Computed values

r²SCAN+D4 predicts that the (100) surface of In2GaSb2As in Imm2 (8.8 Å film) has an electron affinity χ of 3.77 eV. GGA-PBE gives a (010) film of PtSi (about 7 Å thick, with Ti for the outermost Pt) an electronic density of states near the Fermi level (within about 0.2 eV) of 0.708 states/eV per atom, a spin polarization near the Fermi level of 4.75 % and a maximum site-projected spin moment of 0.128 μB. GGA-PBE predicts that BaMnCoAs₂ in I-4m2 (remark: doubtful) has a magnetic moment per atom of 0.37 μ_B/atom. As measured, LiOH (P4/nmm) has a = 3.553, c = 4.348 Å and a density of 1.5 g/cm³ (298 K). r²SCAN+D3(BJ) predicts that LiOH in P4/nmm has a lattice parameter a of 3.486 Å, a theoretical density of 1.590 g/cm3 and a nearest-neighbor distance averaged over all atoms of 1.285 Å. r²SCAN+rVV10 gives Th-site Ba in CaBe2Ge2-type ThNi2P2 (Ba doping level: 25%) an electronic density of states near the Fermi level (within about 0.4 eV) of 0.377 states/eV per atom. GGA-PBEsol predicts that Sc₃Y₂AlN₆ in C2 (remark: doubtful: it includes the strain energy of another functional's geometry) has an E_mix (ref. ScYN₂ and ScAlN₂, both C2) of 56.83 meV atom⁻¹. GGA-PBEsol gives the (100) SnSiO₄ surface in I-4 (10.5 Å film) an electron affinity χ of 5.45 eV. GGA-PBEsol predicts that the (11-20) surface of Ni2AuAlSb2 in R3m (6.2 Å film) has a calculated band-gap energy of 0.00 eV. GGA-PBEsol predicts that TaCo₂Al in P4/mmm has a calculated band-gap energy of 0.00 eV. r²SCAN gives PtPdGeSi in P2₁/m an electronic density of states near the Fermi level (within about 0.2 eV) of 0.269 states/eV per atom. PET-OMat-S (machine-learned potential) predicts that the (001) MgPt₂Al surface in P2₁ (10.0 Å film) has a surface energy of 1.18 J/m². GGA-PBEsol gives WC-type chromium monocarbide in P-6m2 a lattice parameter a of 2.676 Å, a c lattice constant of 2.606 Å, a theoretical density of 6.577 g/cm3, a nearest-neighbor distance averaged over all atoms of 2.021 Å and a shortest interatomic distance of 2.021 Å.